Simulation summary

- rutile magnesium fluoride [P4$_2$/mnm], interstitial Ru: HSE06 nearest-neighbour Ru–F distance, charge state -2 2.29 Å